{"formula": "Σ5 (001) twist grain boundary in rock-salt TaC", "xc": "PBEsol + Landauer transport", "remark": "the same calculation in r2SCAN missed its lab check on pure metals' clean boundaries", "RA product [fΩ m²]": 2.14, "average reflection probability R [%]": 66.9, "G/A (Landauer) [×10¹⁵ S/m²]": 0.3122}
{"formula": "fluorosilicate glass (SiOF) with 7 atomic percent fluorine (model composition Si36F8O68)", "case": "one Ne atom, at one cell's bottleneck, in a ring of 8 Si and 8 O atoms, centred 2.38 Å from the nearest atom of the undisturbed glass, closest contact Ne to O 2.58 Å", "xc": "transition-state theory on r²SCAN+rVV10", "remark": "not checked against measurements; the glass is a bond-switching model; uncertain by an order of magnitude or more; a real film may be far more permeable", "decadic logarithm of the gas permeability coefficient in mol·m⁻¹·s⁻¹·Pa⁻¹ for that cell at infinite dilution and 25 °C": -14.5, "decadic logarithm of the gas permeability coefficient in mol·m⁻¹·s⁻¹·Pa⁻¹ for that cell at infinite dilution and 200 °C": -14.1, "decadic logarithm of the gas permeability coefficient in mol·m⁻¹·s⁻¹·Pa⁻¹ for that cell at infinite dilution and 400 °C": -13.9, "decadic logarithm of the gas permeability coefficient in mol·m⁻¹·s⁻¹·Pa⁻¹ for that cell at infinite dilution and 900 °C": -13.6}
{"formula": "product complex of the gas-phase silylation Rh(C2H4)2(acac) + Si2H6 → Rh(C2H4)2(SiH3) + SiH3OC(CH3)(CHC(CH3)(O))", "case": "singlet; acac: acetylacetonate", "xc": "ωB97X-D3(BJ)", "MBO(Rh–H) for the longer additional inter-reactant bond": 0.32, "total Hirshfeld charge of the reactant 1 fragment [e]": 0.17}
{"formula": "a-InGaZnO4 at a low density of 4.75 g/cm³", "case": "In atom (with a share of the trapped electrons; neighbours O at 2.08, 2.19 and 2.24 Å; nearest metal Zn at 2.59 Å; 1.79 Å from the defect) at an O vacancy (charge 0; the missing O was bonded to 2 In and 1 Zn; nearest metals In at 1.8 Å, Zn at 2.2 Å, In at 2.5 Å, Ga at 3.3 Å and In at 3.6 Å)", "xc": "HSE06 on r²SCAN geometries", "remark": "such values missed their lab check, which had only other elements; a learned potential made the glass; includes a lasting rearrangement of the glass", "quadrupole coupling constant C_Q of ¹¹⁵In [MHz]": -362, "asymmetry ηQ of the quadrupole coupling tensor": 0.63}
{"formula": "monoclinic hafnium oxide", "case": "F dopant on an O site adjacent to a vacancy on the O sublattice, on the O site with 4 Hf neighbours at a mean 2.20 Å and the O site with 3 Hf neighbours at a mean 2.08 Å, net spin 0 μB at charge +1 and 1 μB at charge 0", "xc": "HSE06 + one-dimensional multiphonon theory", "remark": "near or past the s-wave limit, so it only shows fast capture; such values missed their lab check badly, and real capture can be far faster", "electron trapping cross-section at 300 K, direct multiphonon mechanism, trap charge +1 before capture [cm²]": 2.1e-13, "electron trapping cross-section at 150 K, direct multiphonon mechanism, trap charge +1 before capture [cm²]": 4.8e-13, "electron trapping cross-section at 450 K, direct multiphonon mechanism, trap charge +1 before capture [cm²]": 1.3e-13, "Cn (300 K, direct multiphonon capture, defect charge q = +1 before capture) [cm³/s]": 2e-06, "activation energy of the electron capture cross-section near 300 K, charge state +1 [eV]": -0.03}
{"formula": "short-circuited thin-film capacitor of (001)-oriented P4mm KNbO3 contacted by the SrO planes of two SrRuO3(001) electrodes", "case": "17 cation planes thick, ending in NbO2, cubic perovskite SrRuO3 strained to fit the film, abrupt single-domain model", "xc": "PBEsol with a finer k-mesh on r²SCAN+rVV10 geometries", "remark": "the same calculation in r2SCAN+rVV10 missed its lab check; carriers spilled into the film in r2SCAN+rVV10, so barriers and fields reflect a pinned band edge, not the interface; includes any change in the interface's bonding", "change in electron Schottky barrier height on polarization reversal (P away from minus toward the electrode) [eV]": 0.53}
{"formula": "interstitial O in non-crystalline In-Ga oxide of metal ratio In:Ga = 1:1", "case": "charge -2, as an oxide ion, with O bonded to Ga at 1.97 Å, Ga at 2.04 Å, In at 2.19 Å, In at 2.25 Å", "xc": "r²SCAN", "remark": "a learned potential made the glass", "highest harmonic frequency from a partial Hessian of the defect atoms only [cm-1]": 561, "atoms-in-molecules (AIM) charge on that oxygen atom [e]": -1.33}
{"formula": "gaseous SnBr", "case": "name: tin monobromide", "xc": "binary-encounter-Bethe (BEB) theory on Hartree-Fock orbitals with an ωB97M-V threshold", "remark": "not checked against measurements", "total ionisation cross section σ_ion for 8 eV electrons [Å²]": 0.225, "total ionisation cross section σ_ion for 10 eV electrons [Å²]": 0.749, "total ionisation cross section σ_ion for 12 eV electrons [Å²]": 1.63, "total ionisation cross section σ_ion for 15 eV electrons [Å²]": 3.39, "total ionisation cross section σ_ion for 20 eV electrons [Å²]": 5.71, "total ionisation cross section σ_ion for 30 eV electrons [Å²]": 8.03}
{"formula": "H–Sb pair (neutral atoms, isolated)", "case": "lowest electronic state found, head-on collision, by centre-of-mass energy", "xc": "scalar-relativistic MP2", "remark": "not checked against measurements", "closest-approach distance at 1 eV [Å]": 1.232, "closest-approach distance at 3 eV [Å]": 1.150, "closest-approach distance at 10 eV [Å]": 0.986, "closest-approach distance at 30 eV [Å]": 0.777, "closest-approach distance at 100 eV [Å]": 0.534, "closest-approach distance at 300 eV [Å]": 0.3573}
{"formula": "near-interface Si vacancy in Si4O5N2/Si(001)", "case": "3.3 Å into the Si from interface 2, at a site bonded to 4 Si, Fermi level at the VBM of Si, against Si", "xc": "HSE06", "remark": "one site in one model; includes a wider rearrangement of the stack; not converged with the cell's size; not checked against measurements", "formation energy, charge state +2 [eV]": 2.79}
{"formula": "amorphous In-Ga oxide (In:Ga = 2:1)", "case": "In atom (neighbours O at 2.10, 2.14, 2.17, 2.19, 2.22 and 2.46 Å; nearest metal In at 3.15 Å; 2.83 Å from the defect) at interstitial H (charge +1; as a hydroxyl; nearest metals Ga at 2.5 Å, Ga at 2.6 Å, In at 2.7 Å, In at 2.8 Å and In at 2.9 Å)", "xc": "r²SCAN", "remark": "such values missed their lab check, which had only other elements; a learned potential made the glass; the sign means little, as η is near 1", "quadrupole coupling constant C_Q of ¹¹⁵In [MHz]": 201, "asymmetry ηQ of the quadrupole coupling tensor": 0.96}
{"formula": "reaction Ni(acac)2* + H* → Ni(acac)* + Hacac* on Ni/Si-terminated NiSi(111)", "case": "Hacac: acetylacetone (enol), acac: acetylacetonate", "xc": "optB88-vdW//rev-vdW-DF2", "remark": "the same calculation in rev-vdW-DF2 missed its lab check; an adsorbed state has a lower form, perhaps behind a barrier; only an estimate, as no saddle converged", "activation energy relative to the separately adsorbed reactants [eV]": 0.87}